* the gas-phase reaction RhI3 + NH3 → RhI2(NH2) + HI: transition-state theory on r²SCAN-D4//PBE0-D3(BJ) (remark: not checked against measurements; the saddle lies below the separated products; a ground state's spin is unsure; the barrier from the reactants' complex may be much higher) log10 k_eff (s⁻¹) per molecule at 100 Pa co-reactant pressure and 200 °C -3.7, log10 k_eff (s⁻¹) per molecule at 100 Pa co-reactant pressure and 300 °C -2.5, log10 k_eff (s⁻¹) per molecule at 100 Pa co-reactant pressure and 400 °C -1.6
* the gas-phase reaction Ir(iPr-amd)(chd) + NH3 → Ir(NH2)(chd) + HiPr-amd, chd: 1,3-cyclohexadiene, iPr-amd: N,N'-diisopropylacetamidinato: transition-state theory on ωB97M(2)//ωB97M-V (remark: not checked against measurements; the saddle lies below the separated products; the barrier from the reactants' complex may be much higher) log10 k_eff (s⁻¹) per molecule at 100 Pa co-reactant pressure and 200 °C -3.1, log10 k_eff (s⁻¹) per molecule at 100 Pa co-reactant pressure and 300 °C -1.4, log10 k_eff (s⁻¹) per molecule at 100 Pa co-reactant pressure and 400 °C -1.0
* the gas-phase reaction As(NMe2)3 + HF → AsF(NMe2)2 + HNMe2: transition-state theory on PBE0-D3(BJ) (remark: not checked against measurements; the reactants first form a complex; the barrier from the reactants' complex may be much higher) log10 k_eff (s⁻¹) per molecule at 100 Pa co-reactant pressure and 200 °C 2.4, log10 k_eff (s⁻¹) per molecule at 100 Pa co-reactant pressure and 300 °C 2.5, log10 k_eff (s⁻¹) per molecule at 100 Pa co-reactant pressure and 400 °C 2.5
* the gas-phase reaction SiMe3(NC4H8) + NH3 → SiMe3(NH2) + pyrrolidine, NC4H8: pyrrolidino: transition-state theory on ωB97M-V//PBE0-D3(BJ) (remark: not checked against measurements; the barrier from the reactants' complex may be much higher) log10 k_eff (s⁻¹) per molecule at 100 Pa co-reactant pressure and 200 °C -13.2, log10 k_eff (s⁻¹) per molecule at 100 Pa co-reactant pressure and 300 °C -10.5, log10 k_eff (s⁻¹) per molecule at 100 Pa co-reactant pressure and 400 °C -8.6
* the gas-phase reaction MoF6 + NH3 → MoF5(NH2) + HF: transition-state theory on ωB97M-V//PBE0-D3(BJ) (remark: not checked against measurements; the barrier from the reactants' complex may be much higher) log10 k_eff (s⁻¹) per molecule at 100 Pa co-reactant pressure and 200 °C -5.2, log10 k_eff (s⁻¹) per molecule at 100 Pa co-reactant pressure and 300 °C -3.8, log10 k_eff (s⁻¹) per molecule at 100 Pa co-reactant pressure and 400 °C -2.8
* gas-phase reaction VEt4 + H2O → VEt3(OH) + C2H6: transition-state theory on PBE0-D3(BJ) (remark: not checked against measurements; the barrier from the reactants' complex may be much higher) log10 k_eff (s⁻¹) per molecule at 100 Pa co-reactant pressure and 200 °C -1.8, log10 k_eff (s⁻¹) per molecule at 100 Pa co-reactant pressure and 300 °C -1.1, log10 k_eff (s⁻¹) per molecule at 100 Pa co-reactant pressure and 400 °C -0.6
* the gas-phase reaction SiH3(NiPr2) + H2O → SiH3(OH) + HNiPr2: transition-state theory on PBE0-D3(BJ) (remark: not checked against measurements; the barrier from the reactants' complex may be much higher) log10 k_eff (s⁻¹) per molecule at 100 Pa co-reactant pressure and 200 °C -5.7, log10 k_eff (s⁻¹) per molecule at 100 Pa co-reactant pressure and 300 °C -4.5, log10 k_eff (s⁻¹) per molecule at 100 Pa co-reactant pressure and 400 °C -3.5
* gas-phase reaction GeH4 + HF → GeH3F + H2: transition-state theory on PBE0-D3(BJ) (remark: not checked against measurements; a structure keeps a stray imaginary mode; the barrier from the reactants' complex may be much higher) log10 k_eff (s⁻¹) per molecule at 100 Pa co-reactant pressure and 200 °C -12.8, log10 k_eff (s⁻¹) per molecule at 100 Pa co-reactant pressure and 300 °C -9.8, log10 k_eff (s⁻¹) per molecule at 100 Pa co-reactant pressure and 400 °C -7.7
* gas-phase reaction PEt3 + HF → PEt2F + C2H6: transition-state theory on CCSD(T)//PBE0-D3(BJ) (remark: not checked against measurements; the barrier from the reactants' complex may be much higher) log10 k_eff (s⁻¹) per molecule at 100 Pa co-reactant pressure and 200 °C -25.6, log10 k_eff (s⁻¹) per molecule at 100 Pa co-reactant pressure and 300 °C -20.6, log10 k_eff (s⁻¹) per molecule at 100 Pa co-reactant pressure and 400 °C -17.0
* gas-phase reaction Fe(hfac)3 + H2O → Fe(OH)(hfac)2 + Hhfac, hfac: hexafluoroacetylacetonato: transition-state theory on ωB97M(2)//PBE0-D3(BJ) (remark: not checked against measurements; the saddle lies below the separated products; a ground state's spin is unsure; the barrier from the reactants' complex may be much higher) log10 k_eff (s⁻¹) per molecule at 100 Pa co-reactant pressure and 200 °C -5.6, log10 k_eff (s⁻¹) per molecule at 100 Pa co-reactant pressure and 300 °C -4.2, log10 k_eff (s⁻¹) per molecule at 100 Pa co-reactant pressure and 400 °C -3.2
* the gas-phase reaction Si(nPr)Cl3 + HF → Si(nPr)FCl2 + HCl: transition-state theory on PBE0-D3(BJ) (remark: not checked against measurements; the barrier from the reactants' complex may be much higher) log10 k_eff (s⁻¹) per molecule at 100 Pa co-reactant pressure and 200 °C -10.0, log10 k_eff (s⁻¹) per molecule at 100 Pa co-reactant pressure and 300 °C -7.8, log10 k_eff (s⁻¹) per molecule at 100 Pa co-reactant pressure and 400 °C -6.2
* the gas-phase reaction SiH(NMe2)3 + H2O → Si(NMe2)3(OH) + H2: transition-state theory on PBE0-D3(BJ) (remark: not checked against measurements; the barrier from the reactants' complex may be much higher) log10 k_eff (s⁻¹) per molecule at 100 Pa co-reactant pressure and 200 °C -13.5, log10 k_eff (s⁻¹) per molecule at 100 Pa co-reactant pressure and 300 °C -10.8, log10 k_eff (s⁻¹) per molecule at 100 Pa co-reactant pressure and 400 °C -8.9
* gas-phase reaction MoO2Br2 + H2 → MoO2HBr + HBr: transition-state theory on ωB97M(2)//PBE0-D3(BJ) (remark: not checked against measurements) log10 k_eff (s⁻¹) per molecule at 100 Pa co-reactant pressure and 200 °C -12.9, log10 k_eff (s⁻¹) per molecule at 100 Pa co-reactant pressure and 300 °C -9.9, log10 k_eff (s⁻¹) per molecule at 100 Pa co-reactant pressure and 400 °C -7.8
* gas-phase reaction TaBr5 + H2S → TaBr4(SH) + HBr: transition-state theory on CCSD(T)//PBE0-D3(BJ) (remark: not checked against measurements; the barrier from the reactants' complex may be much higher) log10 k_eff (s⁻¹) per molecule at 100 Pa co-reactant pressure and 200 °C -0.8, log10 k_eff (s⁻¹) per molecule at 100 Pa co-reactant pressure and 300 °C -0.2, log10 k_eff (s⁻¹) per molecule at 100 Pa co-reactant pressure and 400 °C 0.2
* the gas-phase reaction WO2Cl2 + H2 → WO2HCl + HCl: transition-state theory on r²SCAN-D4//PBE0-D3(BJ) (remark: not checked against measurements) log10 k_eff (s⁻¹) per molecule at 100 Pa co-reactant pressure and 200 °C -11.6, log10 k_eff (s⁻¹) per molecule at 100 Pa co-reactant pressure and 300 °C -8.9, log10 k_eff (s⁻¹) per molecule at 100 Pa co-reactant pressure and 400 °C -7.0
* gas-phase reaction AlMe2(OiPr) + H2O → AlMe(OH)(OiPr) + CH4: transition-state theory on ωB97M-V//PBE0-D3(BJ) (remark: not checked against measurements; the reactants first form a complex; the barrier from the reactants' complex may be much higher) log10 k_eff (s⁻¹) per molecule at 100 Pa co-reactant pressure and 200 °C 2.6, log10 k_eff (s⁻¹) per molecule at 100 Pa co-reactant pressure and 300 °C 2.5, log10 k_eff (s⁻¹) per molecule at 100 Pa co-reactant pressure and 400 °C 2.5
* gas-phase reaction GaF3 + H2S → GaF2(SH) + HF: transition-state theory on ωB97M-V//PBE0-D3(BJ) (remark: not checked against measurements; the saddle lies below the separated products; the reactants first form a complex; the barrier from the reactants' complex may be much higher) log10 k_eff (s⁻¹) per molecule at 100 Pa co-reactant pressure and 200 °C 5.9, log10 k_eff (s⁻¹) per molecule at 100 Pa co-reactant pressure and 300 °C 5.4, log10 k_eff (s⁻¹) per molecule at 100 Pa co-reactant pressure and 400 °C 5.0
* the gas-phase reaction Al(NEt2)3 + NH3 → Al(NH2)(NEt2)2 + HNEt2: transition-state theory on ωB97M(2)//PBE0-D3(BJ) (remark: not checked against measurements; the saddle lies below the separated products; the reactants first form a complex; the barrier from the reactants' complex may be much higher) log10 k_eff (s⁻¹) per molecule at 100 Pa co-reactant pressure and 200 °C 4.1, log10 k_eff (s⁻¹) per molecule at 100 Pa co-reactant pressure and 300 °C 3.7, log10 k_eff (s⁻¹) per molecule at 100 Pa co-reactant pressure and 400 °C 3.4
* gas-phase reaction Al(OtBu)3 + H2O → Al(OH)(OtBu)2 + tBuOH: transition-state theory on CCSD(T)//PBE0-D3(BJ) (remark: not checked against measurements; the saddle lies below the separated products; the reactants first form a complex; the barrier from the reactants' complex may be much higher) log10 k_eff (s⁻¹) per molecule at 100 Pa co-reactant pressure and 400 °C 6.8
* the gas-phase reaction MoCpH(CO)3 + H2 → MoH2(CO)3 + CpH: transition-state theory on CCSD(T)//PBE0-D3(BJ) (remark: not checked against measurements; the saddle lies below the separated products; oxidative addition wasn't searched) log10 k_eff (s⁻¹) per molecule at 100 Pa co-reactant pressure and 200 °C -26.6, log10 k_eff (s⁻¹) per molecule at 100 Pa co-reactant pressure and 300 °C -20.3, log10 k_eff (s⁻¹) per molecule at 100 Pa co-reactant pressure and 400 °C -16.4
* gas-phase reaction P(OMe)3 + NH3 → P(NH2)(OMe)2 + MeOH: transition-state theory on CCSD(T)//PBE0-D3(BJ) (remark: not checked against measurements; the barrier from the reactants' complex may be much higher) log10 k_eff (s⁻¹) per molecule at 100 Pa co-reactant pressure and 200 °C -20.6, log10 k_eff (s⁻¹) per molecule at 100 Pa co-reactant pressure and 300 °C -16.7, log10 k_eff (s⁻¹) per molecule at 100 Pa co-reactant pressure and 400 °C -13.9
* the gas-phase reaction RhCp(chd) + NH3 → Rh(NH2)(chd) + CpH, chd: 1,3-cyclohexadiene: transition-state theory on CCSD(T)//ωB97M-V (remark: not checked against measurements; the saddle lies below the separated products; the barrier from the reactants' complex may be much higher) log10 k_eff (s⁻¹) per molecule at 100 Pa co-reactant pressure and 200 °C -16.7, log10 k_eff (s⁻¹) per molecule at 100 Pa co-reactant pressure and 300 °C -13.4, log10 k_eff (s⁻¹) per molecule at 100 Pa co-reactant pressure and 400 °C -11.1
* gas-phase reaction ZrCp2Cl2 + H2O → ZrCpCl2(OH) + CpH: transition-state theory on r²SCAN-D4//PBE0-D3(BJ) (remark: not checked against measurements; the barrier from the reactants' complex may be much higher) log10 k_eff (s⁻¹) per molecule at 100 Pa co-reactant pressure and 200 °C -5.3, log10 k_eff (s⁻¹) per molecule at 100 Pa co-reactant pressure and 300 °C -3.9, log10 k_eff (s⁻¹) per molecule at 100 Pa co-reactant pressure and 400 °C -2.9
* gas-phase reaction SbI3 + HF → SbFI2 + HI: transition-state theory on r²SCAN-D4//PBE0-D3(BJ) (remark: not checked against measurements; the barrier from the reactants' complex may be much higher) log10 k_eff (s⁻¹) per molecule at 100 Pa co-reactant pressure and 200 °C -2.3, log10 k_eff (s⁻¹) per molecule at 100 Pa co-reactant pressure and 300 °C -1.3, log10 k_eff (s⁻¹) per molecule at 100 Pa co-reactant pressure and 400 °C -0.6
* gas-phase reaction SiH3(NsBu2) + NH3 → SiH3(NH2) + HNsBu2: transition-state theory on ωB97M-V//PBE0-D3(BJ) (remark: not checked against measurements; the barrier from the reactants' complex may be much higher) log10 k_eff (s⁻¹) per molecule at 100 Pa co-reactant pressure and 200 °C -12.0, log10 k_eff (s⁻¹) per molecule at 100 Pa co-reactant pressure and 300 °C -9.6, log10 k_eff (s⁻¹) per molecule at 100 Pa co-reactant pressure and 400 °C -7.9
* gas-phase reaction CoBr2 + H2 → CoHBr + HBr: transition-state theory on CCSD(T)//PBE0-D3(BJ) (remark: not checked against measurements; the saddle lies below the separated products; the program warned about an electronic state; oxidative addition wasn't searched) log10 k_eff (s⁻¹) per molecule at 100 Pa co-reactant pressure and 200 °C -9.6, log10 k_eff (s⁻¹) per molecule at 100 Pa co-reactant pressure and 300 °C -6.9, log10 k_eff (s⁻¹) per molecule at 100 Pa co-reactant pressure and 400 °C -5.0
* gas-phase reaction Rh(allyl)(chd) + H2 → RhH(chd) + propene, chd: 1,3-cyclohexadiene: transition-state theory on r²SCAN-D4//PBE0-D3(BJ) (remark: not checked against measurements; a lower saddle may have been missed; oxidative addition wasn't searched) log10 k_eff (s⁻¹) per molecule at 100 Pa co-reactant pressure and 200 °C -12.1, log10 k_eff (s⁻¹) per molecule at 100 Pa co-reactant pressure and 300 °C -9.3, log10 k_eff (s⁻¹) per molecule at 100 Pa co-reactant pressure and 400 °C -7.3
* gas-phase reaction WBr4 + H2 → WHBr3 + HBr: transition-state theory on ωB97M(2)//ωB97M-V (remark: not checked against measurements; oxidative addition wasn't searched) log10 k_eff (s⁻¹) per molecule at 100 Pa co-reactant pressure and 200 °C -8.1, log10 k_eff (s⁻¹) per molecule at 100 Pa co-reactant pressure and 300 °C -5.8, log10 k_eff (s⁻¹) per molecule at 100 Pa co-reactant pressure and 400 °C -4.2
* the gas-phase reaction Rh(allyl)3 + NH3 → Rh(allyl)2(NH2) + propene: transition-state theory on ωB97M-V//PBE0-D3(BJ) (remark: not checked against measurements; the barrier from the reactants' complex may be much higher) log10 k_eff (s⁻¹) per molecule at 100 Pa co-reactant pressure and 200 °C -13.5, log10 k_eff (s⁻¹) per molecule at 100 Pa co-reactant pressure and 300 °C -10.7, log10 k_eff (s⁻¹) per molecule at 100 Pa co-reactant pressure and 400 °C -8.7
* gas-phase reaction Ir(MeCp)(cod) + NH3 → Ir(NH2)(cod) + MeCpH, cod: 1,5-cyclooctadiene: transition-state theory on ωB97M-V (remark: not checked against measurements; the saddle lies below the separated products; a species has a lower, rearranged form; the barrier from the reactants' complex may be much higher) log10 k_eff (s⁻¹) per molecule at 100 Pa co-reactant pressure and 200 °C -16.5, log10 k_eff (s⁻¹) per molecule at 100 Pa co-reactant pressure and 300 °C -12.0, log10 k_eff (s⁻¹) per molecule at 100 Pa co-reactant pressure and 400 °C -9.9
* gas-phase reaction TaEt5 + NH3 → TaEt4(NH2) + C2H6: transition-state theory on PBE0-D3(BJ) (remark: not checked against measurements; the barrier from the reactants' complex may be much higher) log10 k_eff (s⁻¹) per molecule at 100 Pa co-reactant pressure and 200 °C -1.3, log10 k_eff (s⁻¹) per molecule at 100 Pa co-reactant pressure and 300 °C -0.7, log10 k_eff (s⁻¹) per molecule at 100 Pa co-reactant pressure and 400 °C -0.2
* gas-phase reaction WH6 + NH3 → WH5(NH2) + H2: transition-state theory on CCSD(T)//PBE0-D3(BJ) (remark: not checked against measurements; the reactants first form a complex; the barrier from the reactants' complex may be much higher) log10 k_eff (s⁻¹) per molecule at 100 Pa co-reactant pressure and 200 °C 3.0, log10 k_eff (s⁻¹) per molecule at 100 Pa co-reactant pressure and 300 °C 3.1, log10 k_eff (s⁻¹) per molecule at 100 Pa co-reactant pressure and 400 °C 3.1